Calculated properties

hybrid DFT (HSE06) gives Al$_\text{Ge}$ in hexagonal Fe$_{5}$Ge$_{3}$ [P6$_{3}$/mcm] (1 in 12) (remark: doubtful: the cells may be in different spin or electronic states, so their differences needn't come from the stated change) a substitution energy of -2.2 eV.
DFT-PBEsol predicts that S$_\text{Cl}$ (site 2 of 4) in rhombohedral AgCl [R3m] (1 in 16) has a substitution energy of 1.3 eV.